Simulation summary

Task: estimate the RPBE//rev-vdW-DF2 result for the reaction Co(CH2CHCH2)(CO)3* → Co(CH2CHCH)(CO)3* + H* on Co/Si-terminated CoSi(100) precovered with 3.8 CO per nm² (1.56 nm² cell) (remark: this method puts whole depositions too far uphill).
Answer: energy change of the surface reaction, each species adsorbed on its own -0.33 eV

Task: estimate the r²SCAN on r²SCAN+rVV10 geometries result for an isolated slab with 8 metal-atom layers built from bulk ferroelectric Pca21 ZrO₂ in the (011) orientation (1 by 2 cell, polar axis c, positive face gains 3 F⁻ and negative face has as many O swapped out for F per 76 Å² cell) (remark: not checked against measurements; includes the effect of the field from its faces' net charge; the bare film is only metastable; it may have no barrier to the lower form; only metastable).
Answer: formation energy per surface charge pair from the bare film and HF, with H₂O as byproduct (negative values are favorable) -3.274 eV

Q: What does RPBE ΔSCF on r²SCAN+rVV10 geometries give for a C atom (bonded to 2 H and 2 C; one of 2 alike) of intact adsorbed BuSH on clean C54-TiSi₂(001) slab (surface coverage 0.64 nm⁻²) (remark: not checked against measurements; the thin slab distorts; the surface is metastable, as it has a lower form; the hole is probably overscreened in this small cell)?
A: The core-level C 1s binding-energy shift (relative to C bonded to 2 H and 2 C in gaseous BuSH, the lower in binding energy of 2 such, after adding the adsorbate-free surface's work function) is -1.21 eV.

Q: What does HSE06 hybrid DFT give for an interstitial silicon atom in ordered ZnSe₀.₂₅S₀.₇₅ [P4̄3m] (ordered structure, atoms exchanged with the bulk elements) (remark: a lower state may be missing; the guest may have taken a host atom's site; not checked against measurements)?
A: The ΔEf(q = +4) with the Fermi energy at the VBM is -0.74 eV and the ΔEf(q = -2) with the Fermi energy at the VBM is 10.15 eV.

Q: What does rev-vdW-DF2 give for the reaction Ni(tmeda)Cl2* → Ni(tmeda)Cl* + Cl* on Al-terminated NiAl(100) (tmeda: tetramethylethylenediamine) (remark: this method puts whole depositions too far uphill)?
A: The energy change of the surface reaction, each species adsorbed on its own is -0.32 eV.

Q: What does HSE06 on r²SCAN geometries give for an H atom (of a hydroxyl; nearest O at 0.966 and 2.41 Å; its O has Ga at 1.98 Å (which has 5 O), In at 2.29 Å (6 O)) at interstitial H (charge -1; as a hydroxyl; nearest metals Ga at 2.4 Å, Ga at 2.4 Å, Ga at 2.5 Å, In at 2.6 Å and Ga at 2.8 Å) in amorphous InGaZnO_x (In/Ga/Zn molar ratio 1/4/1) (remark: such values missed their lab check, which had only other elements; a learned potential made the glass; metals trap two of the electrons, and in HSE06 such forms are almost never as stable as charge +1; includes a lasting rearrangement of the glass)?
A: The ²H quadrupole coupling constant C_Q is 0.305 MHz and the η (EFG) is 0.05.

Task: estimate the optB86b-vdW on r²SCAN geometries result for a silver-for-carbon substitution in HfC [Fm3̄m] (remark: not checked against measurements).
Answer: dissolution energy of Ag with bulk Ag and diamond as reference states 5.09 eV

Task: estimate the G0W0@ωB97X-D3(BJ)//ωB97X-D3(BJ) result for gaseous TeH(NEt2) (name: (diethylamido)hydridotellurium) (remark: not checked against measurements).
Answer: EB of occupied level 14 (numbered from the HOMO, degenerate levels grouped) 23.0 eV, EB of occupied level 15 (numbered from the HOMO, degenerate levels grouped) 24.4 eV and EB of occupied level 16 (numbered from the HOMO, degenerate levels grouped) 27.7 eV

Task: estimate the r2SCAN meta-GGA result for Sᵢ migration in tetragonal rutile SnO₂ (path: the lowest for long-range travel along one line, charge +2) (remark: not checked against measurements).
Answer: migration barrier 1.36 eV

Task: estimate the r2SCAN meta-GGA result for sulfur as an impurity at the Σ = 11 (113) symmetrical tilt boundary about [11̄0] in b.c.c. molybdenum (solute coverage 1.01 atoms/nm²) (remark: this method missed its lab check).
Answer: strongest-binding-site segregation energy, relative to the most stable site in bulk Mo (negative if bound) -2.78 eV

Task: estimate the ωB97M-V//r²SCAN+rVV10 result for the etch step *Zn + *OH + HF(g) + NH3(g) → *Zn-F + H2O(g) + NH3(g) (HF turning OH into H2O, with NH3 as the proton's relay, with its F going to Zn) on amorphous InGaZnO4 with 6.9 OH per nm² (1.16 nm² cell) (remark: not checked against measurements; a higher saddle may lie on the way; one patch of a glass that a learned potential made; the saddle covers only a later part of the step; the surface is metastable, as it has a lower form).
Answer: barrier height measured from the initial state of the reaction path 0.08 eV and TS energy relative to separated reactants -1.55 eV

Task: estimate the HSE06 on r²SCAN+rVV10 geometries result for Y/Ta co-doped tetragonal Hf₀.₅Zr₀.₅O₂ (P42/nmc) with 6.25% Y and 6.25% Ta on the cation sites (epitaxially strained to the (001) plane of the polar phase at 0% biaxial strain, in its own lowest-energy orientation, single Hf₁₄Zr₁₄Y₂Ta₂O₆₄ SQS) (remark: not checked against measurements).
Answer: energy of the highest filled state with respect to the polar Pca2_1 film's, with the anions as the alignment reference -0.15 eV and lowest unoccupied level relative to that of the polar Pca21 film, aligned at the anions 0.08 eV

Task: estimate the optB86b-vdW on r²SCAN geometries result for Ga migration by the vacancy mechanism in Ni3Si [Pm-3m] (on Ni's site, paired with a vacancy of Ni) (remark: the same calculation in r2SCAN missed its lab check; an upper bound).
Answer: diffusion activation energy at constant vacancy concentration 0.76 eV

Q: What does ωB97X-D3(BJ) give for the prereaction complex for the ligand exchange BHCl₂(g) + AlH₃(g) → BH₂Cl(g) + AlH₂Cl(g) (spin-zero state)?
A: The S_rel (298 K, 1 bar, separated reactants as zero) is -150.6 J/(mol K), the B–Al bond length (additional bond between the reactants) is 2.20 Å, the order of the additional boron-aluminum bond between the two reacting species from Mayer analysis is 0.38, the H–Al bond length (additional bond between the reactants) is 1.75 Å, the order of the additional hydrogen-aluminum bond between the two reacting species from Mayer analysis is 0.42 and the Hirshfeld charge of the first reactant fragment is -0.21 e.

Task: estimate the HSE06 hybrid DFT result for a near-interface O vacancy with 2 N substituted for 2 O beside it, for amorphous Al₂O₃ on amorphous InGa₃Zn₂O₈ (z = 0.7 Å into amorphous Al₂O₃, with z = 0 at interface 1) (remark: one site in one model; a metastable level; the glass itself may hold the carrier; a lower electronic state wasn't relaxed; the defect moves or rebonds away from this site; an unsure charge correction; a broken-symmetry spin state; this method missed its lab check).
Answer: ε(+6/+5) − E_VBM, a-InGa₃Zn₂O₈ 0.66 eV

Q: What does r²SCAN+rVV10 give for adsorption of MoF₆ on fluorinated anatase TiO₂(101) bearing 5.2 terminal and 5.2 bridging F per nm² (intact molecule, surface coverage 0.86 nm^-2) (remark: not checked against measurements)?
A: The adsorption energy (negative if bound) is -0.32 eV.

Task: estimate the r2SCAN meta-GGA result for interstitial Co in amorphous SrTiO₃ (net charge 0, mean of the cells) (remark: not checked against measurements; a learned potential made the glass; charge or spin leaves the guest in some cells).
Answer: diffusion barrier for 10 Å of travel starting at the global-minimum site 1.61 eV

Task: estimate the HSE06 hybrid DFT result for Si on C's site next to interstitial F in 4H-SiC [P63mc] (on the quasi-cubic site of C, net spin 1 μB at charge +2 and 0 μB at charge +1, in a metastable form at charge +2) (remark: one charge is never the lowest (negative U); such values missed their lab check).
Answer: emission bandwidth at 0 K for electron capture by a center of charge +2 0.37 eV

Task: estimate the ωB97M-V/SMD//B3LYP-D4 result for hydrolysis by water of the Si-Si bond of SiH₃-SiH₃ in aqueous solution (cluster model of silicon) (no extra explicit waters, [etchant] = 1 mol/L, direct path with no adduct formed) (remark: this method missed its lab check).
Answer: Gibbs free energy barrier at 25 °C (largest rise from the reactants or any preceding minimum) 174.1 kJ/mol and common logarithm of the transition-state theory (TST) rate per bond per second in pure water at 25 °C -17.7

Task: estimate the TASK result for near-interface C_O in an a-SiO₂/a-InGaZnO₄ stack (z = 1.7 Å into amorphous InGaZnO₄, with z = 0 at interface 1) (remark: one site in one model; the glass itself may hold the carrier; includes a wider rearrangement of the stack; an unsure charge correction; its depth differs with its charge; the same calculation in HSE06 missed its lab check).
Answer: ε(+6/+4) − E_VBM, a-InGaZnO₄ 1.73 eV

Q: What does ωB97X-D3(BJ) give for the post-reactive complex for MoOCl₃ + SiH₂Cl₂ → MoO(SiHCl₂)Cl₂ + HCl (silylation, gas phase) (doublet spin state)?
A: The Mo–Cl distance (bond broken in the reaction) is 2.74 Å, the Mo-Cl Mayer bond order (bond broken by the reaction) is 0.32, the H–Si distance (bond broken in the reaction) is 5.28 Å, the H-Si Mayer bond order (bond broken by the reaction) is 0.00, the Mo-Si bond distance (bond that forms during the reaction) is 2.49 Å and the Mo–Si Mayer BO (bond made in the reaction) is 0.91.

Q: What does rev-vdW-DF2 with HSE06 band edges give for a nitrogen-for-tellurium substitution in BiSbTe₃ [P2/m] (ordered alloy, 2n site, 1 Sb + 2 Bi nearest neighbours at a mean 3.04 Å, elemental reservoirs) (remark: an unsure finite-size correction; not checked against measurements)?
A: The defect formation energy at mid-gap is 2.19 eV and the thermodynamically stable charge state at EF = E_VBM + Eg/2 is -1 e.

Q: What does rev-vdW-DF2 give for Co(tmeda)Cl2 adsorbed on Si-terminated CoSi2(111) precovered with 6.1 I per nm² (1.49 nm² cell, tmeda: tetramethylethylenediamine) (remark: an adsorbed state may be short-lived)?
A: The intramolecular Co–N bond length of the adsorbed species is 2.02 Å, the max. C-N bond length (adsorbate) is 1.49 Å, the C-C bond length of the adsorbed species is 1.51 Å and the max. Co-Cl bond length (adsorbate) is 2.17 Å.

Q: What does r2SCAN meta-GGA give for interstitial B at the metastable form of the coincidence interface of C54 TiSi2(001) with N-terminated wurtzite AlN(000-1) (0.79 nm² per solute atom, 4:9 coincidence of surface unit cells, 0.1° in-plane rotation, strain in AlN of 2.5% and 1.9%, a-axis shortest and c-axis longest) (remark: this method missed its lab check; an idealized interface, with no sites tried inside the AlN; the clean interface may be only metastable; may not be fully relaxed; the conductor would break within itself first; the fracture surfaces are metastable)?
A: The change in Griffith work of interfacial separation per solute atom (Rice-Wang, negative if embrittling), solute on the TiSi₂ fracture surface is -0.08 eV and the change in work of separation per unit area, solute on the TiSi₂ fracture surface is -0.02 J m-2.

Q: What does PBEsol on HSE06 geometries give for a defect pair of a hafnium-for-silicon substitution and an interstitial copper atom in α-quartz SiO₂ (charge 0, spin 1/2, about C1 symmetry, nucleus: Si with 4 O at 1.59 to 1.62 Å, 4.72 Å from the atom with the most spin) (remark: this charge is never the stable one; the isotropic part lacks core polarization)?
A: The isotropic hyperfine constant a(²⁹Si) is -8.01 MHz and the axial spin-dipolar term b of the ²⁹Si A-tensor (A∥ = a_iso + 2b) is -0.30 MHz.

Task: estimate the HSE06 hybrid DFT result for a bromine-for-oxygen substitution in monoclinic Ga₂O₃ (charge +2, spin 1/2, on the O site with 3 Ga at a mean 1.91 Å, about C1 symmetry, nucleus: Ga with 5 O at 1.90 to 2.07 Å and 1 Br at 2.49 Å, 3.83 Å from the atom with the most spin) (remark: this charge is never the stable one; the isotropic part lacks core polarization).
Answer: gallium-69 hyperfine parameter along the principal axis of weakest coupling -8.68 MHz, middle principal value of A(⁶⁹Ga) by magnitude -9.28 MHz and gallium-69 hyperfine parameter along the principal axis of strongest coupling -9.71 MHz

Task: estimate the HSE06-D3(BJ)//r²SCAN+rVV10 result for the ligand transfer F* + SOCl2 → Cl* + SOFCl, which hands Cl to a top Si atom (originally bonded to 3 N and 1 F) on Si₃N₄(0001) (beta phase) with surface concentrations of 6.0 × 10¹⁴ F/cm² and 6.0 × 10¹⁴ NH/cm² (1.50 nm² slab cell) (remark: not checked against measurements).
Answer: adsorption energy E_ads prior to reaction, with negative values for exothermic adsorption -0.51 eV, E_rxn, isolated reactants to isolated products 0.46 eV, energy of reaction from the isolated reactants to the adsorbed products, without desorption 0.17 eV and energy change on desorption of the gaseous product 0.29 eV

Q: What does r²SCAN+rVV10 give for (001)-oriented polar orthorhombic HfO₂ (space group Pca2_1) between short-circuited (110)-oriented molybdenum electrodes (8 cation planes thick, bcc Mo strained to fit the film, abrupt single-domain model, polarization counted from cubic fluorite, with 1/2 H added for each outermost cation at its top interface, polarized away from the top interface) (remark: not checked against measurements)?
A: The out-of-plane electric field Ez inside the film (negative if antiparallel to P) is 3.2 MV/cm.

Task: estimate the r²SCAN on HSE06 geometries result for a defect pair of a gallium-for-aluminum substitution and a magnesium-for-aluminum substitution in corundum (Al₂O₃) (charge +2, spin 3/2, about C1 symmetry, nucleus: Al with 6 O at 1.83 to 2.00 Å, 2.0 Å from the atom with the most spin).
Answer: ²⁷Al quadrupolar coupling constant 5.41 MHz and Voronoi spin population of the atom -0.017 electrons

Q: What does HSE06 hybrid DFT give for an interstitial argon atom in α-quartz GeO₂ [P3₁21] (remark: the guest may have taken a host atom's site)?
A: The dNN(Ar–Ge) at q = +2 is 2.91 Å.

Q: What does r2SCAN meta-GGA give for La on Hf's site next to Ta on Hf's site in monoclinic HfO2 [P21/c] (charge 0)?
A: The Hf Bader charge (one atom, 4.5 Å from the defect center) is 2.65 e and the Hf Bader charge (one atom, 4.7 Å from the defect center) is 2.64 e.

Task: estimate the PBEsol ΔSCF on HSE06 geometries result for an O atom (bonded to 2 Si at 1.63 to 1.72 Å with an angle of 135°; 2.9 Å from the defect's centre; 0.5 Å into the Si from the interface) at a Si vacancy (charge -2; 2.1 Å into the Si from the interface) in a stack of Si(001)–SiO₂ interface subjected to a biaxial compression of 1.5% (remark: atoms' shifts narrowly missed their lab check; one small model of the interface; includes this model's interface dipole).
Answer: O 1s binding energy shift relative to the average inside the defect-free amorphous SiO₂ -2.70 eV, O 1s ΔBE (initial-state part, ref. mean BE inside a-SiO₂ without the defect) -1.01 eV and total minus initial-state O 1s BE shift, both measured from the mean line inside the amorphous SiO₂ with the defect absent -1.69 eV